Calculated properties

Compound & Space group & Case & Functional & Remark & ¹³C isotropic hyperfine parameter a$_{iso}$ [MHz] & Dipolar ¹³C hyperfine coupling constant T (A∥ = a$_{iso}$ + 2T) [MHz] \\
\hline
C & Fd$\bar{3}$m & ($\mathrm{N_{C}}$ + $\mathrm{Be_{C}}$) complex, charge +1, spin 1, about C3v symmetry, nucleus: C with 4 C at 1.54 to 1.55 Å, 2.43 Å from the atom with the most spin, mean of 6 alike & r²SCAN on HSE06 geometries & in a test radical the isotropic part was over 25% off the all-electron value & 6.92 & 2.34 \\